1. CoNiZrHf in F$\bar{4}$3m: r²SCAN (remark: doubtful: a missing or small moment may come from starting with too little spin, or none) elastic constant C44 43.48 GPa
2. NiIr in Pm$\bar{3}$m: r²SCAN elastic constant C44 224.9 GPa, Poisson's ratio (Hill average) 0.385
3. AlGaRh$_{2}$Ti$_{2}$ in P$\bar{6}$m2: MACE-MPA-0 (machine-learned potential) elastic constant C44 16.05 GPa, Poisson's ratio (Hill average) 0.387, longitudinal speed of sound in a polycrystal 5.394 km/s, transverse speed of sound in a polycrystal 2.317 km/s, elastic Debye temperature 316.7 K
4. Fe$_{3}$Se$_{3}$S in R$\bar{3}$m: SevenNet-0 (machine-learned potential) elastic constant C44 29.91 GPa, Poisson's ratio (Hill average) 0.205, longitudinal speed of sound in a polycrystal 3.511 km/s, transverse speed of sound in a polycrystal 2.139 km/s, elastic Debye temperature 271.5 K
5. AgNi$_{4}$ in I4/m: EAM (force field) elastic constant C44 65.64 GPa, Poisson's ratio (Hill average) 0.357, longitudinal speed of sound in a polycrystal 4.344 km/s, transverse speed of sound in a polycrystal 2.047 km/s, elastic Debye temperature 296.0 K
6. CrHf$_{4}$C$_{2}$Te in P$\bar{6}$m2: PET-OMat-S (machine-learned potential) elastic constant C44 70.85 GPa, Poisson's ratio (Hill average) 0.264, longitudinal speed of sound in a polycrystal 4.410 km/s, transverse speed of sound in a polycrystal 2.499 km/s, elastic Debye temperature 323.0 K
7. BiPb$_{2}$LaO$_{6}$ in R$\bar{3}$: PET-OMat-S (machine-learned potential) elastic constant C44 42.36 GPa, Poisson's ratio (Hill average) 0.293, longitudinal speed of sound in a polycrystal 3.755 km/s, transverse speed of sound in a polycrystal 2.030 km/s, elastic Debye temperature 261.4 K
8. IrZnF$_{6}$ in P$\bar{3}$1c: r²SCAN elastic constant C44 31.74 GPa, largest spin moment on one atom 0.602 μB, Poisson's ratio (Hill average) 0.303, longitudinal speed of sound in a polycrystal 3.512 km/s, transverse speed of sound in a polycrystal 1.867 km/s, elastic Debye temperature 269.4 K
9. MnCo2Ga3 in P4/mmm: MACE-MPA-0 (machine-learned potential) elastic constant C44 91.10 GPa, Poisson's ratio (Hill average) 0.298, longitudinal speed of sound in a polycrystal 4.972 km/s, transverse speed of sound in a polycrystal 2.665 km/s, elastic Debye temperature 381.2 K
10. ilmenite NbLiO$_{3}$: MACE-MPA-0 (machine-learned potential) elastic constant C44 15.18 GPa, Poisson's ratio (Hill average) 0.319, longitudinal speed of sound in a polycrystal 5.269 km/s, transverse speed of sound in a polycrystal 2.718 km/s, elastic Debye temperature 398.6 K [lab value: NbLiO3 (R3c): Poisson's ratio 0.25, longitudinal speed of sound 7.4 km/s, Debye temperature 569.2 K (293 K, from elastic constants, Hill average from single-crystal elastic constants, resonance); NbLiO3 (trigonal, R3c): transverse speed of sound 3.777 km/s (single crystal, 293 K, Hill average of single-crystal constants, adiabatic, resonance)]
11. Al$_{2}$GaScO$_{6}$ in P$\bar{3}$m1: MACE-MPA-0 (machine-learned potential) elastic constant C44 127.9 GPa, Poisson's ratio (Hill average) 0.285, longitudinal speed of sound in a polycrystal 8.677 km/s, transverse speed of sound in a polycrystal 4.758 km/s, elastic Debye temperature 726.8 K
12. SnFeRuZr in F$\bar{4}$3m: GGA-PBEsol elastic constant C44 102.5 GPa, Poisson's ratio (Hill average) 0.281, longitudinal speed of sound in a polycrystal 5.877 km/s, transverse speed of sound in a polycrystal 3.246 km/s, elastic Debye temperature 431.1 K
13. Pd$_{3}$Si in Pm$\bar{3}$m: HSE elastic constant C44 84.72 GPa, Poisson's ratio (Hill average) 0.339, longitudinal speed of sound in a polycrystal 5.302 km/s, transverse speed of sound in a polycrystal 2.615 km/s, elastic Debye temperature 361.9 K
14. NiCo$_{3}$Mn$_{4}$ in P4/mmm: GGA-PBEsol elastic constant C44 133.0 GPa, Poisson's ratio (Hill average) 0.283, longitudinal speed of sound in a polycrystal 6.404 km/s, transverse speed of sound in a polycrystal 3.521 km/s, elastic Debye temperature 520.8 K
15. HgCd3S3Te in P3m1, on the lattice of HgMg3S3Te: GGA-PBEsol elastic constant C44 9.18 GPa, Poisson's ratio (Hill average) 0.421, longitudinal speed of sound in a polycrystal 3.718 km/s, transverse speed of sound in a polycrystal 1.370 km/s, elastic Debye temperature 157.0 K
16. CrRbTeO$_{6}$ in P312: PET-OMat-S (machine-learned potential) elastic constant C44 11.41 GPa, Poisson's ratio (Hill average) 0.340, longitudinal speed of sound in a polycrystal 4.198 km/s, transverse speed of sound in a polycrystal 2.069 km/s, elastic Debye temperature 271.6 K